First-principles data

PtNi2Ga (I-4m2), neutral Pt-on-Ni antisite (site 2 of 2), 32-atom cell, from the pure elements by MS-PBEl (remark: doubtful: it includes the strain energy of another functional's geometry) => ΔEf 0.21 eV